Simulation summary

[r2SCAN meta-GGA] Ag2AuGe (F-43m, no. 216): atomic volume = 18 Å³/atom
[r2SCAN meta-GGA] Rb2Gd4Ag4S9 (C2/m, no. 12): E_hull = 10 meV/atom, cohesive energy of the solid = 4.49 eV/atom, ρ_calc = 5.45 g/cc
[r2SCAN+U+rVV10] KYCrCl6 (C2/c, no. 15): mean Bader basin volume V_Bader of K = 21.7 Å³, mean Bader basin volume V_Bader of Y = 13.9 Å³, mean Bader basin volume V_Bader of Cr = 11.6 Å³, mean Bader basin volume V_Bader of Cl = 34.1 Å³
[r2SCAN meta-GGA] LuCd3 (Cmcm, no. 63): elastic modulus c44 = 32.9 GPa, elastic modulus c55 = 47.9 GPa, elastic modulus c66 = 27.3 GPa
[r2SCAN meta-GGA] MgZr2Cu6 (P6/mmm, no. 191): magnitude of e²qQ/h at the Zr site = 28.2 MHz, highest Zr NQR frequency = 8.47 MHz, V_zz(Cu) = 4.82 ×10²¹ V/m², electric field gradient asymmetry η at the copper nucleus = 0.78, magnitude of e²qQ/h at the Cu site = 25.6 MHz, highest Cu NQR frequency = 14.1 MHz
[r2SCAN shifted to the HSE06 gap] Cs2RbGaF6 (Fm-3m): direct-transition absorption onset at α = 10 × 10⁴ cm⁻¹ = 9.43 eV, direct-transition absorption coefficient α(589 nm) = 0.00 per μm, ideal solar cell efficiency for a 0.5 μm thick absorber with direct absorption only = 0.0 %
[r2SCAN meta-GGA] LuZn3N3 (P63/mmc, no. 194): formation energy per atom = -0.6 eV/atom
[r2SCAN+U] TiNbO4 (P-1, no. 2): conduction-band effective mass = 1.90 m0